First-principles data

Crystal; Symmetry; Case; Functional; Result
tetragonal AuAlSiTe4; I-4, #82; -; HSE06+D3; calculated band gap 1.35 eV
rhombohedral BiGaO3; R3c, #161; -; DD-r2SCANH with spin-orbit coupling; calculated band gap 4.39 eV
K4Na12In4GeTe12; I23; -; r²SCAN; net magnetic moment 0.00 μB/atom
monoclinic Tl2BeSiS4; C2, #5; -; r²SCAN; calculated Kane energy of the transition across the least direct gap 0.91 eV
rhombohedral SrLa2Si2S2; R-3m, #166; (10-17) facet; r²SCAN; surface energy 0.64 J/m2
monoclinic Y8Pt8O27; C2, #5; temperature: 300, grain: 50; Boltzmann equation in r2SCAN; "mean lattice thermal conductivity at 300 K by the Boltzmann equation in r2SCAN 14.45 W/(m K); lattice thermal conductivity in its worst direction at 300 K by the Boltzmann equation in r2SCAN 12.92 W/(m K); ratio of the best direction's lattice thermal conductivity to the worst's at 300 K by the Boltzmann equation in r2SCAN 1.19; mean width of the phonons, as a share of their frequency, at 300 K by the Boltzmann equation in r2SCAN 1.38 %; share of the lattice thermal conductivity that is tunnelling between modes at 300 K by the Boltzmann equation in r2SCAN 3.75 %; mean lattice thermal conductivity in r2SCAN at 300 K in grains of 50 nm 3.9 W/(m K)"
WC-type MoP; -; -; r²SCAN; formation energy -0.71 eV/atom
trigonal In4Te5; P-3m1, #164; -; r2SCAN+rVV10; "density 6.60 g/cm³; energy above competing phases 25 meV/atom; cohesive energy 2.97 eV/atom; states at Fermi level 0.21 per eV per atom"